First-principles data

formula, space group, system, theory, "near-Fermi-level density of states (DOS, window half-width ≈ 0.2 eV) [states/eV per atom]"
Cu2NiSn, Cmcm, -0.5% biaxial strain parallel to (001), DFT-PBEsol, 0.450